Simulation summary

We ran r2SCAN on RbZnBr3 (space group P21) and found that its shear modulus is 3 GPa and its elastic modulus (E) is 9 GPa.